{"formula": "Si: the Si(001) surface with 2 As and 4 H added, structure 4f42d2", "xc": "r2SCAN", "energy from the start [eV]": -2.75}